We ran optB86b-vdW on Y2AlN3 (Immm) (+2.4% biaxial strain in the (010) plane) and found that its ΔE vs. the undeformed cell is 15.20 meV per atom and its average in-plane stress (σ_xx + σ_yy)/2 (tensile > 0) is 7.820 GPa.
When γ-InSe (R3m) (-2.4% uniaxial strain along [11-20], other dimensions held) is calculated with DFT-LDA, the ΔE vs. the undeformed cell is 3.765 meV per atom and the tension-positive uniaxial stress is -1.827 GPa.
We ran PET-OMat-S (machine-learned potential) on Al₄GaN₂P₃ (I4̄m2) ((001) plane strained biaxially by -1.6%) and found that its ΔE vs. the undeformed cell is 3.736 meV per atom and its average in-plane stress (σ_xx + σ_yy)/2 (tensile > 0) is -2.395 GPa.
We ran GGA-PBEsol on In₂BP₃ (I4̄m2) (uniaxial ε_[001] = +3%, ε_⊥ = 0) and found that its ΔE vs. the undeformed cell is 8.335 meV per atom and its tension-positive uniaxial stress is 4.502 GPa.
We ran SG4 on β-Si₃N₄ (under uniaxial strain of +1% in the [0001] direction) and found that its ΔE vs. the undeformed cell is 1.526 meV per atom and its tension-positive uniaxial stress is 4.793 GPa.
When B-V₂O₅ ((010) plane strained biaxially by +4.5%) is calculated with GGA-PBEsol, the ΔE vs. the undeformed cell is 31.74 meV per atom and the average in-plane stress (σ_xx + σ_yy)/2 (tensile > 0) is 10.55 GPa.
We ran PET-OMat-S (machine-learned potential) on Ti2CuGe (P4/mmm) (+1% biaxial strain in the (001) plane) and found that its ΔE vs. the undeformed cell is 0.913 meV per atom and its average in-plane stress (σ_xx + σ_yy)/2 (tensile > 0) is 0.886 GPa.
When GaAlSSe2 (Cc) (-3% biaxial strain in the (001) plane) is calculated with PET-MAD-S 1.6 (machine-learned potential), the ΔE vs. the undeformed cell is 13.24 meV per atom and the average in-plane stress (σ_xx + σ_yy)/2 (tensile > 0) is -3.161 GPa.
We ran DFT-LDA on Ga2SiS (I-42d) (-1% uniaxial strain along [100]) and found that its ΔE vs. the undeformed cell is 0.434 meV per atom and its tension-positive uniaxial stress is -0.654 GPa.
When GaN (R3m) ((0001) plane strained biaxially by -0.8%) is calculated with r²SCAN, the ΔE vs. the undeformed cell is 2.117 meV per atom and the average in-plane stress (σ_xx + σ_yy)/2 (tensile > 0) is -3.779 GPa.
We ran HSE on TaP (I4₁md) (+1.6% (001) biaxial strain, out-of-plane dimension fixed) and found that its ΔE vs. the undeformed cell is 13.43 meV per atom and its average in-plane stress (σ_xx + σ_yy)/2 (tensile > 0) is 8.339 GPa.
When trigonal AgC2N3 (P3121) (+2% uniaxial strain along [1-100]) is calculated with GGA-PBEsol, the ΔE vs. the undeformed cell is 0.165 meV per atom and the tension-positive uniaxial stress is 0.177 GPa.
We ran r2SCAN+D3(BJ)-ATM on In₃Hg₃As₂PSe₃ (Cm) (+4.5% (010) biaxial strain, out-of-plane dimension fixed) and found that its ΔE vs. the undeformed cell is 42.42 meV per atom and its average in-plane stress (σ_xx + σ_yy)/2 (tensile > 0) is 4.877 GPa.
When hcp Ag (P6₃/mmc) (+2.25% [112̄0]/[0001] shear strain) is calculated with EAM (force field), the ΔE vs. the undeformed cell is 0.806 meV per atom and the shear stress is 0.677 GPa.
When beta-TiAl₂O₅ (Cmcm) (under uniaxial strain of +1.2% in the [010] direction) is calculated with MACE-MPA-0 (machine-learned potential), the ΔE vs. the undeformed cell is 1.285 meV per atom and the tension-positive uniaxial stress is 3.269 GPa.
When PdPtTa₂ (Cmmm) (+1.5% (001) biaxial strain, out-of-plane dimension fixed) is calculated with optB88-vdW (remark: doubtful), the ΔE vs. the undeformed cell is 12.10 meV per atom.
We ran r²SCAN on ZnMgGeS₄ (I4̄) (under uniaxial strain of -2.4% in the [110] direction) and found that its ΔE vs. the undeformed cell is 2.794 meV per atom and its tension-positive uniaxial stress is -1.726 GPa.
We ran PET-OMAD-S (machine-learned potential) on Ni₅Sc (F4̄3m) (+1.6% (111) biaxial strain, out-of-plane dimension fixed) and found that its ΔE vs. the undeformed cell is 7.558 meV per atom and its average in-plane stress (σ_xx + σ_yy)/2 (tensile > 0) is 6.090 GPa.
We ran MS2 on InO (I4/mmm) ((001) plane strained biaxially by +2%) and found that its ΔE vs. the undeformed cell is 7.552 meV per atom and its average in-plane stress (σ_xx + σ_yy)/2 (tensile > 0) is 3.524 GPa.
When SnCrO₂ (P6₃/mmc) ((112̄0) plane strained biaxially by +1.5%) is calculated with PET-OMat-S (machine-learned potential), the ΔE vs. the undeformed cell is 5.661 meV per atom and the average in-plane stress (σ_xx + σ_yy)/2 (tensile > 0) is 4.091 GPa.
When Zn₃Cd₃S₂Se₄ (P3m1) (under uniaxial strain of +1.6% in the [11̄00] direction) is calculated with r2SCAN+D3(BJ)-ATM, the ΔE vs. the undeformed cell is 1.109 meV per atom and the tension-positive uniaxial stress is 0.922 GPa.
We ran DFT-LDA on ordered Pb₂CdS₁.₅Se₁.₅ (C2/m) (under uniaxial strain of +1.5% in the [010] direction) and found that its ΔE vs. the undeformed cell is 1.240 meV per atom and its tension-positive uniaxial stress is 1.096 GPa.
We ran Tersoff (force field) on Ge₂Si (P3̄m1) ((0001) plane strained biaxially by -0.75%) and found that its ΔE vs. the undeformed cell is 1.504 meV per atom and its average in-plane stress (σ_xx + σ_yy)/2 (tensile > 0) is -1.496 GPa.
When ordered TiRh₂Si₀.₅Ge₀.₅ (Cmmm) (+1.5% (001) biaxial strain, out-of-plane dimension fixed) is calculated with PET-OMat-S (machine-learned potential), the ΔE vs. the undeformed cell is 9.343 meV per atom and the average in-plane stress (σ_xx + σ_yy)/2 (tensile > 0) is 6.799 GPa.